- Pb7STe6 [No. 2], Al_Pb defect (site 4 of 4), on 1 of 14 sublattice sites: r2SCAN substitution energy 0.5 eV
- double perovskite Ca2ScSbO6, (0 1 0) slab, 8.5 Å slab: PBEsol ionization potential 6.2 eV
- CaY2O4 [Fd-3m]: HSE06+SOC theoretical widest gap near the Fermi level 5.843 eV, theoretical gap between filled and empty levels 5.843 eV
- MgCuO2 [No. 67], neutral V_Cu defect, cell size N_atoms = 32: r2SCAN density of states within about 0.4 eV of the Fermi level 0.311 states/eV per atom
- Ti2Al [No. 194]: r2SCAN+rVV10 density of states within about 0.2 eV of the Fermi level 1.024 states/eV per atom
- ZrTaCo4 [No. 216]: r2SCAN density of states within about 0.4 eV of the Fermi level 1.047 states/eV per atom, spin polarisation near the Fermi level 4.67 %, largest spin moment on one atom 1.433 μB
- ilmenite-type ZnSnO3 [R-3], (0001) surface, 18.7 Å film: r2SCAN electron affinity 4.6 eV
- Nb2W2S7Se [No. 156], Sb_S defect (site 7 of 7), x_Sb = 14.3%: WC density of states within about 0.4 eV of the Fermi level 0.322 states/eV per atom
- MgHg3ZnTe5 [No. 160], (11-20) slab, 4.5 Å slab: WC ionization potential 5.4 eV
- AgSe2NbO7 [No. 63], Te_Se defect, on 1 of 8 sublattice sites: r2SCAN+D3(BJ) lattice constant a 10.70 Å, lattice constant b 7.832 Å, lattice constant c 7.303 Å, mean distance from the doped site to its 3 nearest neighbours 1.897 Å, change in volume per atom 0.509 %
- Tl2ReCl6 [Fm-3m], (111) surface, 16.9 Å film: HSE06 (remark: not the ground state) largest spin moment on one atom 2.101 μB
- Au6AgIn2 [P42/mnm], (100) surface, 13.3 Å film: HSE06 (remark: doubtful: it includes the strain energy of another functional's geometry) surface energy 1.0 J/m2
- Y2Ni4ZnAs3 [No. 115]: r2SCAN lattice constant a 3.997 Å, lattice constant c 9.731 Å
- InGaTe2 [I4/mcm], (101) surface, 10.4 Å film: HSE06 theoretical band gap 0.3 eV
- Ag2Cu [No. 156], In_Ag defect (site 6 of 6), on 1 of 24 sublattice sites: HSE06 density of states within about 0.4 eV of the Fermi level 0.251 states/eV per atom
- Ba2Pt3PdZn4 [No. 115], neutral Zn_Pt defect (4-fold site), cell size N_atoms = 30: r2SCAN mean outward shift of the defect site's first shell of neighbours 0.029 Å, largest shift of a host atom 0.202 Å
- InAlBP3 [No. 44], (0 1 0) slab, 3.7 Å slab: LDA theoretical smallest direct gap 0.920 eV
- Hf2Ta3V2C7 [R3m], P substituting for C (site 3 of 7), 14.3% P: HSE12s density of states within about 0.4 eV of the Fermi level 0.332 states/eV per atom
- AlAsSe3 [No. 12], neutral V_Se defect (next to 2 Al and 1 As), 30-atom supercell, referenced to the pure elements: HSE06+D3(BJ) (remark: doubtful: it includes the strain energy of another functional's geometry) formation energy 2.4 eV
- Pd12Au3Sb [No. 123], neutral V_Au defect (site 1 of 2), 32-atom supercell, referenced to the pure elements: PBEsol formation energy 1.8 eV
- Ta5Co [No. 65], (1 0 0) slab, 9.1 Å slab: HSE12 work function 4.8 eV
- La3Rh2In3 [P31m]: optB86b-vdW density of states within about 0.4 eV of the Fermi level 0.766 states/eV per atom
- CaRuCuSi2 [I-4m2], (100) surface, 11.9 Å film: r2SCAN+SOC surface energy 1.5 J/m2
- HfZrCN [No. 156], (11-20) slab, 6.4 Å slab: r2SCAN+SOC (remark: doubtful: it includes the strain energy of another functional's geometry) surface energy 2.9 J/m2